Simulation summary

| Compound | Symmetry | System | Theory | Remark | Result |
|---|---|---|---|---|---|
| SnGe2Si13 | Cm | neutral Si vacancy (site 3 of 9), 32-atom cell, from the pure elements | DFT-PBEsol | doubtful | defect formation enthalpy ΔHf 2.95 eV |
| CuSn4 | P4/nbm | (100) facet, t_film = 9.4 Å | DFT-r2SCAN | - | surface energy γ 0.52 J m⁻² |
| Ba3TiFe2O9 | P-3m1 | neutral lithium interstitial, 30-atom simulation cell | PBEsol+DMFT | - | largest screened d-shell local moment in the paramagnetic phase 4.034 Bohr magnetons; largest instantaneous d-shell magnetic moment 4.151 Bohr magnetons |
| ScCu4P2 | R-3m | (11-20) surface, 9.8 Å film | DFT (LDA) | - | electron work function 4.72 eV |